First-principles data

Within rev-vdW-DF2//r2SCAN+rVV10, the reaction CH3* + H* → CH4(g) (recombinative desorption) at facing atoms of two dimer rows (Ge-CH3 and Sn-H) on otherwise clean Ge(001)-(2×1) surface (2.56 nm² cell) (remark: not checked against measurements) is found to have a net reaction energy to the desorbed, separated products of -0.14 eV, a reaction energy to the adsorbed products, before desorption of -0.19 eV and a desorption energy of the gaseous product of 0.05 eV.
Within RPBE//r2SCAN+rVV10, the ligand transfer F* + CCl4 → Cl* + CFCl3, which hands Cl to a top Hf atom (originally bonded to 5 F and 3 O) on F-terminated m-HfO2(-111) (18.3 F nm⁻²) (1.31 nm² cell) (remark: not checked against measurements; other bonds change too; the product has a lower form; the starting site has a lower form; the surface is metastable, as it has a lower form) is found to have a ΔE_rxn (separated reactants → separated products) of 1.36 eV and a product desorption energy of -0.44 eV.
Within optB88-vdW//rev-vdW-DF2, the dissociation of adsorbed CH3CH(CH2)NCHCH into adsorbed CH3CH(CH)NCHCH and H on Ni/Si-terminated NiSi(010) (b < a < c setting) (remark: not checked against measurements) is found to have a surface reaction energy ΔE, each adsorbate in its own cell of 0.53 eV.
Within r2SCAN+rVV10//rev-vdW-DF2, SiH3SiH2SiH2(ads) → SiH3SiH2(ads) + SiH2(ads) on Mo/Si-terminated t-MoSi2(110) (remark: not checked against measurements; a bond is so stretched that an adsorbate may be little more than its pieces; an adsorbate has partly split) is found to have a surface reaction energy ΔE, each adsorbate in its own cell of -0.27 eV.
Within optB88-vdW//rev-vdW-DF2, the H-loss step CH3NH* → CH3N* + H* on the ScSi(010) slab (Sc/Si-terminated, bulk cell edges c < a < b) (remark: not checked against measurements) is found to have a surface reaction energy ΔE, each adsorbate in its own cell of 0.40 eV.
Within rev-vdW-DF2, the reaction Al(CH3CH(CH2)CH3)(hfac)* → Al(CH3CH(CH2)CH3)* + hfac* on Al/Cu-terminated η2-CuAl(001) (axes b < c < a) (hfac: hexafluoroacetylacetonate) (remark: this method puts whole depositions too far uphill) is found to have a surface reaction energy ΔE, each adsorbate in its own cell of 1.25 eV.
Within rev-vdW-DF2//r2SCAN+rVV10, the reaction WF6 → WF5* + F* (dissociative adsorption) on uncovered Nb(110) surface (1.23 nm² cell) (remark: not checked against measurements; other bonds change too) is found to have a product energy referenced to the separated reactants of -4.62 eV.
Within RPBE//rev-vdW-DF2, the reaction Ni(tmeda)Cl2* + Al(CH3)2* → Ni(tmeda)Cl* + Al(CH3)2Cl* on Ni(111) (tmeda: tetramethylethylenediamine) (remark: this method puts whole depositions too far uphill; a bond is so stretched that an adsorbate may be little more than its pieces; a pose with a barely broken bond is lower) is found to have a surface reaction energy ΔE, each adsorbate in its own cell of -0.72 eV.
the reaction Ti(C6H6)2* → Ti(cyclo[CCHCHCHCHCH])(C6H6)* + H* on Si/Ti-terminated C54-TiSi2(131) (axes a < b < c) was studied in r2SCAN+rVV10//rev-vdW-DF2 (remark: this method puts whole depositions too far uphill), where its surface reaction energy ΔE, each adsorbate in its own cell equals -1.58 eV.
the surface step CH3C(N)NCH2O* + O* → CH3C(N)NCHO* + OH* on the (111) face of copper was studied in rev-vdW-DF2 (remark: not checked against measurements), where its surface reaction energy ΔE, each adsorbate in its own cell equals -0.94 eV.
Within r2SCAN on r2SCAN+rVV10 geometries, the reaction Ti-O + NH3 → Ti-NH2 + H-O of one molecule with one Ti-O bond in amorphous TiSi2O6 (at one 1.82 Å bond picked for a low transition state, with the attacked Ti bonded to 4 O, and the leaving O to 2 Ti at an angle of 131° to the bond) (remark: the same calculation in r2SCAN+rVV10 missed its lab check on reaction energies; a learned potential made the glass; other bonds change too; the search is unsure in glasses with a metal) is found to have a reaction energy relative to the gas-phase molecule and the pristine glass (negative = exothermic) of 0.02 eV.
the reaction MoCp2Cl2* + H* → MoCpCl2* + CpH* on Mo(110) was studied in RPBE//rev-vdW-DF2 (remark: this method puts whole depositions too far uphill), where its surface reaction energy ΔE, each adsorbate in its own cell equals -2.10 eV.
the reaction Si3H8* → SiH3SiH2SiH2* + H* on Si-terminated Mo3Si(110) precovered with 8.9 Cl per nm² (1.35 nm² cell) was studied in RPBE//rev-vdW-DF2 (remark: not checked against measurements; the surface itself rearranges; the layer rearranges into a higher form than its reference, and a lower one may exist; an adsorbed state may be short-lived), where its surface reaction energy ΔE, each adsorbate in its own cell equals 1.24 eV.
Within rev-vdW-DF2, the reaction chd* → cyclo[CH2CHCHCHCHCH]* + H* on Ir(100) (chd: 1,3-cyclohexadiene) (remark: not checked against measurements) is found to have a surface reaction energy ΔE, each adsorbate in its own cell of -0.93 eV.
the reaction PFO* → PO* + F* on Co(0001) was studied in rev-vdW-DF2 (remark: not checked against measurements), where its surface reaction energy ΔE, each adsorbate in its own cell equals -0.06 eV.
Within HSE06-D3(BJ)//r2SCAN+rVV10, the reaction GaCl3(g) → GaCl2* + Cl* (dissociative adsorption; GaCl2 goes to the Al atom and Cl to the N atom) at two bonded surface atoms (bare Al and bare N) on clean AlN(11-20) (1.07 nm² cell) (remark: not checked against measurements; other bonds change too) is found to have a final-state energy referenced to the separated reactants of -1.28 eV.
Within optB88-vdW//rev-vdW-DF2, the reaction cyclo[C(CH3)CH2CH2CHCH]* → MeCpH* + H* on Si-terminated ZrSi2(021) (axes c < a < b) (MeCpH: 1-methylcyclopentadiene) (remark: not checked against measurements) is found to have a surface reaction energy ΔE, each adsorbate in its own cell of -0.05 eV.
the dissociation of adsorbed CH3C(O)CHCCH2 into adsorbed CH2CCHC(CH2)O and H on the Al/Ru-terminated RuAl(110) surface was studied in rev-vdW-DF2 (remark: not checked against measurements), where its surface reaction energy ΔE, each adsorbate in its own cell equals -0.12 eV.
the reaction Co(tmeda)Cl2* → CoCl2* + tmeda* on Co/Si-terminated CoSi2(110) (tmeda: tetramethylethylenediamine) was studied in rev-vdW-DF2 (remark: this method puts whole depositions too far uphill), where its surface reaction energy ΔE, each adsorbate in its own cell equals -0.47 eV.
Within rev-vdW-DF2//r2SCAN+rVV10, the reaction CH3* + H* → CH2* + H2(g) (elimination from an adsorbed fragment; the group's H leaves with the other site's H) at two neighbouring top atoms (In-CH3 and In-H) on (0001) surface of InN, hydrogen-terminated away from the reaction site (H on three top atoms in four, 1.30 nm² cell) (remark: not checked against measurements) is found to have a net reaction energy to the desorbed, separated products of 1.44 eV, a ΔE_rxn (separated products, best site found) of 1.38 eV, a reaction energy to the adsorbed products, before desorption of 1.34 eV and a desorption energy of the gaseous product of 0.10 eV.
the loss of chlorine from Al(CH3CH(CH2)CH3)2Cl* to form Al(CH3CH(CH2)CH3)2* and Cl* on aluminum-terminated Ni2Al3(10-11) was studied in RPBE//rev-vdW-DF2 (remark: this method puts whole depositions too far uphill), where its surface reaction energy ΔE, each adsorbate in its own cell equals -0.34 eV.
Within PBE0-D3(BJ) on r2SCAN+rVV10 geometries, the reaction Si-N + HBr → Si-Br + H-N of one molecule with one Si-N bond in SiBCN glass (H atomic fraction 8%, model stoichiometry Si28B24N54C8H10) (mean over 3 typical bonds) (remark: the same calculation in r2SCAN+rVV10 missed its lab check on reaction energies; the glass is a bond-switching model; this glass's gap and easiest reactions may be those of defects; many such bonds gave no path; at some sites the attacked bond doesn't fully break) is found to have a reaction energy relative to the gas-phase molecule and the pristine glass (negative = exothermic) of 3.25 eV.
The reaction SbH* → Sb* + H* (decomposition of an adsorbed fragment; the group's H moves to a surface Ge atom that is bonded to its site) bridging neighbouring atoms of two dimers in one row (Si and Si) on otherwise clean Si0.5Ge0.5(001)-2×1, strained to the lattice of Si (−2.0%) (2.36 nm² cell) was studied in rev-vdW-DF2//r2SCAN+rVV10 (remark: not checked against measurements; one random arrangement of the alloy; the reference surface relaxed to a lower form), where its energy of reaction equals 0.04 eV and its reaction energy to the product at the most stable site found equals -0.29 eV.
Within r2SCAN+rVV10, the etch step *InF + *O + HF(g) + HF(g) → *InF-F + *O-H + HF(g) (HF splitting its H-F bond over InF and O, with a second HF as the proton's relay) on fluorinated bixbyite In2O3(111), with 3.4 bridging F per nm² (at a site with one In that starts bonded to O at 2.15, O at 2.16, O at 2.20, O at 2.25, O at 2.27 and F at 2.28 Å, 1.78 nm² cell) (remark: not checked against measurements) is found to have a ΔE (separated reactants → separated products) of -1.19 eV.